First-principles data

crystal; case; theory; remark; result
antipolar Pbca HfO₂ (211) slab in vacuum (5 cation layers); indexed on a 10.0 × 5.2 × 5.0 Å cell, at +1.5% biaxial strain, bare; r2SCAN on r2SCAN+rVV10 geometries; not checked against measurements; "surface energy per unit area (mean of both faces, relative to the equally strained crystal) 1.45 J m-2; energy above the unstrained bulk P21/c phase 473.9 meV per cation; relative energy of the identically strained bulk counterpart (unstrained monoclinic P21/c bulk taken as zero) 57.6 meV per cation; magnitude of the vacuum potential step across the slab 0.00 eV"
antipolar Pbca ZrO₂ (210) slab in vacuum (8 cation layers); indexed on a 10.1 × 5.3 × 5.1 Å cell, bare; r2SCAN+rVV10; not checked against measurements; "surface energy per unit area (mean of both faces) 1.87 J m-2; E − E(bulk monoclinic P21/c) 561.8 meV per cation; E(parent bulk) − E(monoclinic P21/c bulk) 21.0 meV per cation; magnitude of the vacuum potential step across the slab 0.00 eV"
unsupported 6-cation-layer (001) slab cleaved from ferroelectric o-Hf₀.₅Zr₀.₅O₂ (Pca21); polar axis c, Hf and Zr in alternate planes, in-plane lattice relaxed, with areas as cut, with 1 × (OH⁻ added on the positive face and H⁺ added on the negative face) per 26 Å² cell; one-shot HSE06 on r2SCAN+rVV10 orbitals and geometries; not checked against measurements; "surface energy per unit area (mean of both faces, relative to the crystal and free H2O at 0 K) 1.17 J m-2; formation energy relative to monoclinic P21/c bulk and gas-phase H₂O at 0 K 388.4 meV per cation; E(parent bulk) − E(monoclinic P21/c bulk) 66.7 meV per cation"